Formula; Symmetry; Theory; Result; lab value
Ga2PdSe4; I4/m; r2SCAN+rVV10; formation energy -0.59 eV/atom; -
La3Sn; Pm-3n; r2SCAN+rVV10; "largest atomic moment 0.20 μB; magnetisation 0.10 T; size of the spin polarisation at Fermi level 6 %; lead of parallel spins over the best other order 10 meV per magnetic atom"; -
CaNaBO3; P63/m; HSE06; calculated least direct gap 5.05 eV; -
rutile HfO2; -; HSE06; calculated least direct gap 5.63 eV; HfO2 (phase not stated): smallest direct gap 5.9 eV
Ta2TbSbO8; C2; r2SCAN; bulk modulus 145 GPa; -
SnAlO3; P-31m; an independent-particle absorption spectrum (r2SCAN+rVV10, shifted to G0W0's gap); "Abbe number 30.9; spread of the onset of absorption between polarisations 0.64 eV; limiting solar efficiency of a film 500 nm thick 0.0 %; absorption coefficient at 230 nm 13.45 per μm; birefringence at 230 nm 0.521; refractive index at 230 nm 2.33"; -
SnSrSiS4; Ama2; r2SCAN; electronic permittivity by r2SCAN 6.45; -
Cs2TeSeS; Cc; r2SCAN+rVV10; "calculated gap's slope with the logarithm of the volume -0.17 eV; gap's slope with pressure 10.8 meV per GPa; calculated least direct gap's slope with the logarithm of the volume -0.39 eV"; -
AlInTe3; Cc; r2SCAN; magnetic moment 0.00 μB/atom; -
Li3C; R-3m; r2SCAN; formation energy 0.09 eV/atom; -
Mg2CaSb2; P-3m1; DD-RSH-CAM with spin-orbit coupling; calculated excess of the least direct gap over the band gap by DD-RSH-CAM 0.71 eV; -
MoVNaO6; Cm; r2SCAN; "density 3.81 g/cm³; cohesive energy 5.47 eV/atom"; -